r2SCAN gives Ca2OBr2 (Ibam) a net spin moment of 0.00 μ_B/atom.

r2SCAN's bands fitted to HSE06's (with spin-orbit coupling) predicts that In2S3 (I41/amd) (temperature: 900, bands: hse06, carriers: holes, doping: 19) has a bandgap of the input band structure (HSE06 with SOC) of 1.87 eV.

HSE06 predicts that Ba3SnS (Pnma) has a calculated Eg^dir of 1.10 eV.

r2SCAN predicts that the (110) surface of LuPb3 (Pm-3m) has a work function Φ of 3.65 eV.

r2SCAN predicts that Be4S5 (C2/c) has an incompressibility of 88 GPa.

Boltzmann equation in the hybrid HSE06 gives AgCuGa2Te2Se2 (C2) (temperature: 300) an average κL at 300 K (HSE06, BTE) of 2.06 W/(m K), a lowest directional lattice thermal conductivity at 300 K from the Boltzmann transport equation with HSE06 of 1.87 W/(m K), a max/min LTC anisotropy at 300 K (DFT-HSE06 + BTE) of 1.24, an average phonon linewidth as a percentage of frequency at 300 K from a BTE calculation at the HSE06 level of 3.32 % and an off-diagonal share of the lattice thermal conductivity at 300 K in an HSE06 BTE calculation of 4.93 %.

r2SCANh predicts that SrAg2O4 (I41/a) has a formation energy from the elements of -1.03 eV/atom.

phonons alone in PBEsol, with the spins held in order, at 300 K predicts that FeIr5 (Cmmm) has a phonon-limited electron mean free path at 300 K of 5.2 nm and an electron-phonon resistivity ρe-ph at T = 300 K of 18.10 μΩ·cm.

HSE06 predicts that K2ZnV2O7 (P4_2/mnm) has a calculated VBM–CBM gap of 4.92 eV.

r2SCAN predicts that Nb6InSi (F4132) has a shear modulus of 55 GPa and a tensile modulus of 149 GPa.

r2SCAN predicts that Pb2Hf7O16 (R-3) has an incompressibility of 198 GPa.

r2SCAN predicts that ordered ZnSe0.75S0.25 (P-43m) has a formation energy from the elements of -0.88 eV/atom.

Meep, on r2SCAN+rVV10 with the gap of HSE06 gives IrTe3 (P2_1/c) a polarization extinction ratio (PER) of the wire grid at 365 nm of 39.0 dB and a TM transmittance of the wire-grid polarizer at 365 nm of 63 %.

r2SCAN predicts that PbMnVO5 (Pbam) (temperature: 300) (remark: without scattering by spins) has a phonon thermal conductivity κph in the direction where it is highest, from the Boltzmann equation with r2SCAN at 300 K of 2.33 W/(m K), a r2SCAN-BTE orientationally averaged lattice thermal conductivity at 300 K in the isotopically pure limit of 1.99 W/(m K), a κ_lat along the a axis at 300 K from the phonon Boltzmann equation in r2SCAN of 1.96 W/(m K), a lattice contribution to the thermal conductivity along b at 300 K (Boltzmann transport, r2SCAN meta-GGA) of 1.66 W/(m K) and a c-axis lattice thermal conductivity at 300 K from the Boltzmann transport equation with r2SCAN of 2.33 W/(m K).

evGW0 predicts that Na2YO2F (P-3m1) has a calculated VBM–CBM gap of 7.43 eV.

PBEsol predicts that LiYMgWN4 (Pc) has a shear modulus of 39 GPa and a tensile modulus of 103 GPa.

r2SCAN predicts that Ho8Bi3O8Te (P4/mmm) has a transparency bandwidth above the lowest plasmon energy of 0.72 eV, a spectral width of the hyperbolic region of 1.70 eV, a C* of 41, a color coordinate L* of 45, an a* (redness/greenness) of 40 and a CIELAB yellow-blue coordinate b* of -8.

r2SCAN gives BaC7 (Cmmm) (spin-orbit: if heavy) a phonon-limited electrical resistivity at 300 K in the lowest-resistivity direction of 12.43 μΩ·cm, a ρ_max/ρ_min over crystal directions of 4.98, a phonon-limited resistivity at 77 K from the Ziman formula (r2SCAN, including any spin-orbit correction) of 2.92 μΩ·cm, a r2SCAN phonon-limited temperature coefficient of resistivity α at 300 K with any correction for spin-orbit coupling of 0.429 % per K, a Drude relaxation time at 300 K (r2SCAN, with any spin-orbit correction) of 11.9 fs and a bare plasma frequency from the r2SCAN functional, after any correction for spin-orbit effects of 4.91 eV.

r2SCAN predicts that FeB-type titanium monosilicide (Pnma) has a cell volume per atom of 14.7 Å³/atom.

r2SCAN predicts that the (112) surface of Na4CdTl3 (P-4m2) has a surface energy of 0.40 J m-2.

optB86b-vdW gives Ba17O16 (I4/m) a cell volume per atom of 21.7 Å³/atom.

PBEsol predicts that Sr3Ca2ZrIr (P4/nmm) (wavelength: 633, thickness: 10) has a mean absorption cross section per unit volume of a small sphere in water at wavelengths from 400 to 700 nm of 42.2 μm² per μm³, a mean absorption cross section per unit volume of a small sphere in water at wavelengths from 700 to 1350 nm of 7.9 μm² per μm³ and a mean interband contribution to Im ε between 800 and 2500 nm of 28.4.

r2SCAN gives a Co3RhSn3Ge3Te6(01-12) slab (R-3) (NSP calculation) (remark: may be polar) a surface energy of 0.86 J m-2.

r2SCAN+rVV10 predicts that Au2SbAsTe2 (Cc) (temperature: 300) has a c-axis lattice thermal conductivity at 300 K from the Boltzmann transport equation with r2SCAN of 2.96 W/(m K).

r2SCAN+rVV10 predicts that an Ag4Cl(010) slab (Cmcm) has a work function Φ of 5.94 eV.

r2SCAN+rVV10 predicts that MgZnSi2P4 (P21) has a cell volume per atom of 19.8 Å³/atom.

strained cells' stresses (r2SCAN) predicts that CuHgCdInTe4 (I-4) (temperature: 600, bands: hse06, carriers: holes, doping: 19) has a longitudinal modulus used as AMSET input of 67 GPa.

HSE06 predicts that Be3WN4 (Pmn21) has a calculated VBM–CBM gap of 4.16 eV.

r2SCAN+rVV10 predicts that a Mg6Be24Se25S5(102) slab (P-4m2) (remark: may be polar) has a surface energy of 0.79 J m-2.

r2SCAN gives a Th5SnO12(120) slab (Pca2_1) a surface energy of 1.63 J m-2.

r2SCAN gives CaPr2YZn2 (P2_1/m) an incompressibility of 40 GPa.

r2SCAN+rVV10 predicts that the (10-11) surface of NaBiSe2 (R-3m) has a surface energy of 0.52 J m-2.